According to MACE-MPA-0 (machine-learned potential), rhombohedral ordered Sn0.375Si0.625 (space group #160) has a G_H of 25.63 GPa, an E_Hill of 68.63 GPa, a stiffness matrix element C11 of 106.8 GPa, a stiffness matrix element C12 of 54.34 GPa, a stiffness matrix element C13 of 48.29 GPa and a stiffness matrix element C33 of 124.5 GPa. According to PET-OMAD-S (machine-learned potential), tetragonal In4N5Y (space group #87) has a G_H of 94.52 GPa, an E_Hill of 236.8 GPa, a stiffness matrix element C11 of 282.0 GPa, a stiffness matrix element C12 of 103.8 GPa, a stiffness matrix element C13 of 103.3 GPa and a stiffness matrix element C33 of 252.2 GPa. According to DFT-PBEsol, trigonal AlGaNP (space group #156) (remark: doubtful) has a G_H of 54.87 GPa, an E_Hill of 141.1 GPa, a stiffness matrix element C11 of 170.4 GPa, a stiffness matrix element C12 of 75.20 GPa, a stiffness matrix element C13 of 60.52 GPa and a stiffness matrix element C33 of 268.2 GPa. At the PET-OMat-S (machine-learned potential) level, hexagonal AlGeIn (space group #194) (remark: doubtful: it relaxed to a cell whose proportions differ from the given one's by over 8%) shows a G_H of 7.79 GPa, an E_Hill of 21.84 GPa, a stiffness matrix element C11 of 78.38 GPa, a stiffness matrix element C12 of 66.39 GPa, a stiffness matrix element C13 of 25.24 GPa and a stiffness matrix element C33 of 27.47 GPa. According to MEAM (force field), fcc Ir (space group Fm-3m) has a G_H of 225.0 GPa, an E_Hill of 561.7 GPa, a stiffness matrix element C11 of 600.5 GPa, a stiffness matrix element C12 of 257.4 GPa and a stiffness matrix element C44 of 269.8 GPa. Experimentally, it has a shear modulus of 210 GPa (fcc), a Young's modulus of 517 GPa (polycrystal, annealed), a C11 of 580 GPa (single crystal, 300 K), a C12 of 242 GPa (fcc, 298 K) and a C44 of 256 GPa (single crystal, 300 K). According to MACE-MPA-0 (machine-learned potential), CoVAs2 (space group Pmn21) has a G_H of 69.81 GPa, an E_Hill of 177.4 GPa, a VRH Poisson's ratio of 0.271, a polycrystalline P-wave velocity of 5.499 km s⁻¹, a polycrystalline transverse sound velocity of 3.082 km s⁻¹ and a Debye characteristic temperature from elastic data of 417.2 K. According to MACE-MPA-0 (machine-learned potential), monoclinic ordered Sc0.25In0.25Al0.5N (space group #6) has a G_H of 68.63 GPa, an E_Hill of 178.2 GPa, a VRH Poisson's ratio of 0.298, a polycrystalline P-wave velocity of 7.374 km s⁻¹, a polycrystalline transverse sound velocity of 3.952 km s⁻¹ and a Debye characteristic temperature from elastic data of 562.6 K. At the PET-OMat-S (machine-learned potential) level, cubic Ag2MgSc (space group #225) shows a G_H of 23.23 GPa, an E_Hill of 62.99 GPa, a stiffness matrix element C11 of 88.80 GPa, a stiffness matrix element C12 of 64.86 GPa, a stiffness matrix element C44 of 36.13 GPa and a VRH Poisson's ratio of 0.356.